According to RPBE//rev-vdW-DF2, HCOOH(ads) → CHOH(ads) + O(ads) on Me-amd-precovered (3.1 nm⁻²) Ru(0001) (1.59 nm² cell, Me-amd: N,N'-dimethylacetamidinate) (remark: an adsorbed state may be short-lived) has a reverse reaction barrier with respect to separately adsorbed products of 1.19 eV.
According to rev-vdW-DF2, the reaction SiHCl3* → SiHCl2* + Cl* on Co/Si-terminated CoSi(100) precovered with 20.5 Co per nm² (1.17 nm² cell) (remark: this method missed its lab check on clean surfaces' barriers; an adsorbed state may be short-lived; further bonds break past the saddle) has a reverse reaction barrier with respect to separately adsorbed products of 2.62 eV.
According to RPBE//rev-vdW-DF2, the reaction SiCl* → Cl* + Si* on Ru/Si-terminated CsCl-type RuSi(110) precovered with 6.2 P per nm² (slab area 0.97 × 10⁻¹⁴ cm² per cell) (remark: the surface itself rearranges; the barrier may be too high, as the path starts above the reactants' lowest state) has a reverse reaction barrier with respect to separately adsorbed products of 0.00 eV.
At the optB88-vdW//rev-vdW-DF2 level, the reaction of adsorbed H$_2$ with adsorbed F to give adsorbed HF and adsorbed H on Ir(211) pre-covered with 14.6 F atoms per nm² (slab area 1.09 × 10⁻¹⁴ cm² per cell) (remark: the same calculation in rev-vdW-DF2 missed its lab check on clean surfaces' barriers; an adsorbed state may be short-lived; the layer rearranges into a lower form than its reference; the layer has a lower arrangement that the search missed; the layer rearranges into a higher form than its reference, and a lower one may exist) shows a reverse reaction barrier with respect to separately adsorbed products of 1.63 eV.
At the optB88-vdW//rev-vdW-DF2 level, the reaction SiHCl3* → SiHCl2* + Cl* on Si-terminated PtSi(011) (axes b < a < c) precovered with 15.8 Si per nm² (1.58 nm² cell) (remark: the same calculation in rev-vdW-DF2 missed its lab check on clean surfaces' barriers; the surface itself rearranges; the layer rearranges into a lower form than its reference; the layer rearranges into a higher form than its reference, and a lower one may exist; the search may have missed a lower arrangement of the layer; the saddle is mainly another motion than the bond's breaking) shows a reverse reaction barrier with respect to separately adsorbed products of 1.79 eV.
According to optB88-vdW//rev-vdW-DF2, SiH$_2$I$_2$* → SiH$_2$I* + I* on O-precovered, Si-terminated tetragonal WSi$_2$(112) (12.9 O/nm²) (slab area 1.24 × 10⁻¹⁴ cm² per cell) (remark: the same calculation in rev-vdW-DF2 missed its lab check on clean surfaces' barriers; the surface itself rearranges; may include a further rebuilding of the surface; only an estimate, as no saddle converged) has a reverse reaction barrier with respect to separately adsorbed products of 1.80 eV and an apparent activation barrier, referenced to the gas-phase reactant of 0.59 eV.
According to rev-vdW-DF2, Si$_3$H$_8$* + Cl* → SiH$_3$SiH$_2$SiH$_2$* + HCl* at the Si-terminated (10-12) facet of NbSi$_2$ with 9.1 Cl per nm² already preadsorbed (slab area 1.53 × 10⁻¹⁴ cm² per cell) (remark: this method missed its lab check on clean surfaces' barriers; the surface itself rearranges; the layer rearranges into a lower form than its reference; the layer rearranges into a higher form than its reference, and a lower one may exist; the layer has a lower arrangement that the search missed; the barrier may be too high, as the path starts above the reactants' lowest state; the search may have missed a lower arrangement of the layer; may include a further rebuilding of the surface) has a reverse reaction barrier with respect to separately adsorbed products of 1.96 eV.
At the r2SCAN+rVV10//rev-vdW-DF2 level, the reaction AlH(CH3)2* → Al(CH3)2* + H* on Al/Sc-terminated Al3Sc(111) precovered with 5.2 I per nm² (1.16 nm² cell) (remark: the same calculation in rev-vdW-DF2 missed its lab check on clean surfaces' barriers; the layer rearranges into a higher form than its reference, and a lower one may exist) shows a reverse reaction barrier with respect to separately adsorbed products of 0.47 eV.
According to optB88-vdW//rev-vdW-DF2, SiH$_4$(ads) → SiH$_3$(ads) + H(ads) on Mo$_3$Si(110) (Si termination, I precoverage 6.7 nm⁻²) (slab area 1.35 × 10⁻¹⁴ cm² per cell) (remark: the same calculation in rev-vdW-DF2 missed its lab check on clean surfaces' barriers; the layer rearranges into a higher form than its reference, and a lower one may exist) has a reverse reaction barrier with respect to separately adsorbed products of 0.57 eV and an apparent activation barrier, referenced to the gas-phase reactant of 0.81 eV.
At the RPBE//rev-vdW-DF2 level, the reaction Si2H6* → SiH3SiH2* + H* on Si-terminated tetragonal MoSi2(112) precovered with 5.6 I per nm² (1.24 nm² cell) (remark: the surface itself rearranges; the layer rearranges into a higher form than its reference, and a lower one may exist; the barrier may be far too high, as the path may not begin at the reactant's lowest pose; the search may have missed a lower arrangement of the layer) shows a reverse reaction barrier with respect to separately adsorbed products of 0.91 eV.
According to r2SCAN+rVV10//rev-vdW-DF2, N$_2$* → 2 N* on NH-precovered Rh(211) (9.4 NH/nm²) (slab area 1.07 × 10⁻¹⁴ cm² per cell) (remark: the same calculation in rev-vdW-DF2 missed its lab check on clean surfaces' barriers; the layer rearranges into a higher form than its reference, and a lower one may exist; the barrier may be too high, as the path starts above the reactants' lowest state; the slab's lower magnetic state isn't used) has a reverse reaction barrier with respect to separately adsorbed products of 1.02 eV.
According to optB88-vdW//rev-vdW-DF2, the reaction HCOOH* → HCOO* + H* on Mo(110) precovered with 4.5 N(CH3)2 per nm² (1.12 nm² cell) (remark: the same calculation in rev-vdW-DF2 missed its lab check on clean surfaces' barriers; the layer rearranges into a higher form than its reference, and a lower one may exist; an adsorbed state may be short-lived; the barrier may be too high, as the path starts above the reactants' lowest state) has a reverse reaction barrier with respect to separately adsorbed products of 1.54 eV.
According to rev-vdW-DF2, SiH$_3$CH$_3$* dissociation to SiH$_2$CH$_3$* and H* on the Ni/Si-terminated NiSi(111) surface at a preadsorbed Cl coverage of 6.9 nm⁻² (slab area 1.16 × 10⁻¹⁴ cm² per cell) (remark: this method missed its lab check on clean surfaces' barriers; the layer rearranges into a higher form than its reference, and a lower one may exist; the saddle has no imaginary mode on a rigid slab; the surface itself rearranges) has a reverse reaction barrier with respect to separately adsorbed products of 0.56 eV.
At the rev-vdW-DF2 level, the reaction SiH3CH3* → CH3* + SiH3* on Si-terminated MnP-type RhSi(011) (axes b < a < c) precovered with 8.8 Cl per nm² (slab area 1.58 × 10⁻¹⁴ cm² per cell) (remark: this method missed its lab check on clean surfaces' barriers; the saddle has no imaginary mode on a rigid slab) shows a reverse reaction barrier with respect to separately adsorbed products of 1.26 eV and an apparent activation barrier, referenced to the gas-phase reactant of 0.53 eV.
According to RPBE//rev-vdW-DF2, the reaction H2* → 2 H* on Al-terminated γ-TiAl(110) precovered with 4.4 N(CH3)2 per nm² (slab area 1.37 × 10⁻¹⁴ cm² per cell) (remark: the saddle is mainly another motion than the bond's breaking) has a reverse reaction barrier with respect to separately adsorbed products of 2.09 eV and an apparent activation barrier, referenced to the gas-phase reactant of 0.89 eV.
At the RPBE//rev-vdW-DF2 level, SiH$_3$Cl(ads) → SiH$_3$(ads) + Cl(ads) on CoSi$_2$(111) (Si termination, Co precoverage 5.4 nm⁻²) (slab area 1.12 × 10⁻¹⁴ cm² per cell) (remark: the barrier may be too low, as DFT didn't follow the whole path) shows a reverse reaction barrier with respect to separately adsorbed products of 0.96 eV and an apparent activation barrier, referenced to the gas-phase reactant of -0.90 eV.
At the r2SCAN+rVV10//rev-vdW-DF2 level, the surface reaction SiH$_2$Cl$_2$* → SiHCl$_2$* + H* over IrSi(011), Si-terminated, axes b < a < c, with a preadsorbed Cl density of 8.9 per nm² (slab area 1.57 × 10⁻¹⁴ cm² per cell) (remark: the same calculation in rev-vdW-DF2 missed its lab check on clean surfaces' barriers; the layer rearranges into a higher form than its reference, and a lower one may exist; an adsorbed state may be short-lived) shows a reverse reaction barrier with respect to separately adsorbed products of 1.73 eV.
At the optB88-vdW//rev-vdW-DF2 level, AlH(CH$_3$)$_2$* → AlH(CH$_3$)* + CH$_3$* on the Al/Rh-terminated RhAl(110) surface with 15.8 preadsorbed Al atoms/nm² (slab area 1.01 × 10⁻¹⁴ cm² per cell) (remark: the same calculation in rev-vdW-DF2 missed its lab check on clean surfaces' barriers; the surface itself rearranges; an adsorbed state may be short-lived) shows a reverse reaction barrier with respect to separately adsorbed products of 0.22 eV.